First-principles data

hybrid DFT (HSE06) predicts that Ba5MgTe5S (Cm) has a computed band gap of 2.31 eV. TM predicts that CdHg3S4 (P-43m) (+3% biaxial strain in the (110) plane) has a volume per atom of 26.3 Å3/atom. DFT-PBEsol gives ZrMoSi2C4 (P3m1) (ordered P3m1 structure with 10% unlike-atom pairs) (remark: doubtful: the average over energy may be far from the value at the Fermi level itself, and can even change the other way) an average DOS within approximately ±0.4 eV of the Fermi level of 0.282 states/eV per atom. hybrid DFT (HSE06) predicts that Sc2InSbO6 (R3) has an E_f of -2.50 eV per atom. CHGNet 0.3.0 (machine-learned potential) gives PtCu2 (C2/m) (pressurized to 16 GPa) a volume per atom of 12.2 Å3/atom. AM05 predicts that Sc4CoAg3 (P4/mmm) has a net magnetization of 0.00 μB per atom. HSE12 predicts that TiTaIrNi5 (Pmm2) ((010) plane strained biaxially by -1%) has an average DOS within approximately ±0.2 eV of the Fermi level of 0.183 states/eV per atom, a strain-induced change in total energy of 3.051 meV atom⁻¹ and a mean in-plane normal stress in the tension-positive convention of -4.210 GPa. M06-2X gives In7GaP5As3 (P3m1) a computed band gap of 3.53 eV. DFT (r2SCAN) gives AgCNSe (Pnnm) an E_f of 0.27 eV per atom. r2SCAN+D3(BJ) gives C12H8N2Se4 (P-1) a density ρ of 2.573 g cm⁻³, a mean nearest-neighbour distance of 1.293 Å, a length of lattice vector a of 3.919 Å, a b-axis length of 8.265 Å, a c-axis length of 10.28 Å and a mean first-shell distance at the Se site of 1.645 Å. DFT-PBEsol predicts that CaAgTeF (P4/nmm) (+0.5% [001] uniaxial strain) has a strain-induced change in total energy of 0.056 meV atom⁻¹ and a longitudinal stress in uniaxial tension (+) or compression (−) of 0.240 GPa. DFT-PBEsol gives Rh7Cd (Fm-3m) an E_f of 0.06 eV per atom.